First-principles data

compound  symmetry  system  theory  remark  result  experimental value
La-123 (LaBCO)  -  +2% biaxial strain parallel to (001)  LDA+U  -  average DOS within approximately ±0.4 eV of the Fermi level 0.432 states/eV per atom  -
CuCo2Se4  Fd-3m  same cell size and shape as CuCo2S4  DFT-PBE  -  average DOS within approximately ±0.4 eV of the Fermi level 0.371 states/eV per atom  -
PtMn  P4/mmm  -  DFT-PBE  doubtful: the run may have ended in a false, metastable or unconverged electronic or spin state  average DOS within approximately ±0.4 eV of the Fermi level 0.587 states/eV per atom; maximum site-projected spin moment 3.374 μB  ordered moment = 4.3 μB (for Mn, atomically ordered)
BaPb3  R-3m  -  DFT (LDA)  -  average DOS within approximately ±0.4 eV of the Fermi level 0.512 states/eV per atom  -
Mn3PtZn4  Cmmm  magnetic ordering: ferromagnetic  DFT-PBEsol  -  average DOS within approximately ±0.4 eV of the Fermi level 0.647 states/eV per atom; electron spin polarization in an energy window around E_F -44.80 %; maximum site-projected spin moment 2.999 μB  -
MnFeAs  P4/nmm  -  DFT-PBE  -  average DOS within approximately ±0.4 eV of the Fermi level 0.754 states/eV per atom; maximum site-projected spin moment 3.264 μB  ordered moment = 3.6 μB (tetragonal, for Mn, 290 K)
CoMnV2O7  C2  +3% [010] uniaxial strain, lateral dimensions fixed  DFT-PBEsol  -  average DOS within approximately ±0.4 eV of the Fermi level 0.492 states/eV per atom; electron spin polarization in an energy window around E_F -52.71 %; maximum site-projected spin moment 3.736 μB; energy relative to the unstrained structure 3.968 meV atom⁻¹; uniaxial stress σ (positive in tension) 3.858 GPa  -
Ti5Ge3  P6_3/mcm  +2% biaxial strain parallel to (0001)  DFT-PBEsol  -  average DOS within approximately ±0.4 eV of the Fermi level 0.733 states/eV per atom; energy relative to the unstrained structure 12.27 meV atom⁻¹; ⟨σ_∥⟩ (tension positive) 6.858 GPa  -
CsW2Se6  Fd-3m  -  DFT (LDA)  doubtful  average DOS within approximately ±0.4 eV of the Fermi level 0.655 states/eV per atom  -
Bi4SeS  P3m1  -  DFT (LDA)  -  average DOS within approximately ±0.4 eV of the Fermi level 0.441 states/eV per atom  -
Ta2NbC3  P-62c  -  DFT-PBE  -  average DOS within approximately ±0.4 eV of the Fermi level 0.559 states/eV per atom  -
cobalt(II,III) sulfide  Fd-3m  -  DFT-PBEsol  -  average DOS within approximately ±0.4 eV of the Fermi level 0.593 states/eV per atom  -
ZrTi3Nb2N6  P4/mmm  uniaxially strained by +4.5% along [100]  WC  -  average DOS within approximately ±0.4 eV of the Fermi level 0.467 states/eV per atom  -
Hf3Mo3C2N4  P-3m1  at 5 GPa  DFT-PBE  -  average DOS within approximately ±0.4 eV of the Fermi level 0.437 states/eV per atom  -
Y5Sb3  P63/mcm  -  WC  -  average DOS within approximately ±0.4 eV of the Fermi level 0.764 states/eV per atom  -
germanium carbide  Pm  -  DFT-PBE  -  average DOS within approximately ±0.4 eV of the Fermi level 0.230 states/eV per atom  -
Ni4B3  C2/c  +2% biaxial strain parallel to (001)  DFT-PBEsol  -  average DOS within approximately ±0.4 eV of the Fermi level 0.433 states/eV per atom  -
Ta3CN2  Amm2  +2.25% uniaxial strain along [010]  DFT-PBEsol  -  average DOS within approximately ±0.4 eV of the Fermi level 0.231 states/eV per atom; energy relative to the unstrained structure 6.951 meV atom⁻¹; uniaxial stress σ (positive in tension) 8.987 GPa  -
NbWSn2S8  Cm  -  PBE+D3(BJ)  -  average DOS within approximately ±0.4 eV of the Fermi level 0.367 states/eV per atom  -
PdCo5GeSi5  Pmm2  -  WC  -  average DOS within approximately ±0.4 eV of the Fermi level 0.611 states/eV per atom; electron spin polarization in an energy window around E_F -17.40 %; maximum site-projected spin moment 0.507 μB  -
Ir3Ge7  Im-3m  uniaxially strained by +0.5% along [001]  DFT-r2SCAN  -  average DOS within approximately ±0.4 eV of the Fermi level 0.167 states/eV per atom; energy relative to the unstrained structure 0.276 meV atom⁻¹; uniaxial stress σ (positive in tension) 1.224 GPa  -
HfTi5C3N3  Pm  -  WC  -  average DOS within approximately ±0.4 eV of the Fermi level 0.310 states/eV per atom  -
RuCo4Si10  C2/m  at 4 GPa  WC  -  average DOS within approximately ±0.4 eV of the Fermi level 0.306 states/eV per atom  -
Fe5CuSe6  R-3  +1.5% biaxial strain in the (0001) plane  DFT-PBEsol  -  average DOS within approximately ±0.4 eV of the Fermi level 0.994 states/eV per atom; electron spin polarization in an energy window around E_F -39.80 %; maximum site-projected spin moment 2.580 μB  -